Calculated properties

r²SCAN+U gives Cs₂CaU₂O₇ (I4/mmm) a conduction-band density-of-states effective mass of 11 m_e, a conduction band effective density of states Nc at room temperature of 9.3e+20 cm^-3, a separation between the lowest conduction band and the next one of the same spin of 0.00 eV, a hole density-of-states effective mass of 39 m_e, an effective DOS Nv (T = 300 K) of 6.2e+21 cm^-3 and an energy separation to the next valence band of the same spin of 0.00 eV. DFT-r2SCAN predicts that AgTaF6 (P42/mcm) has a shear modulus μ of 4.1 GPa, a Young's modulus of elasticity of 11.8 GPa, a Poisson ratio (ν) of 0.45, a density of 5.69 g cm⁻³, a bulk modulus (K) of 40.4 GPa and an elastic anisotropy index Aᵁ of 9.3. DFT-r2SCAN predicts that lanthanum zinc titanate (La₂ZnTiO₆) (R-3) has a ∂Eg/∂p of -4.6 meV/GPa, a theoretical band gap volume deformation potential of 0.78 eV, a theoretical hydrostatic deformation potential of the lowest direct gap (dE/d ln V) of 0.98 eV and a bulk modulus (K) of 171 GPa. DFT-r2SCAN gives V₂Ni₉Sb (P4/mmm) a shortest V–Ni bond length of 2.44 angstrom, a smallest nickel–nickel separation d_min of 2.47 angstrom and a shortest Ni–Sb bond length of 2.53 angstrom.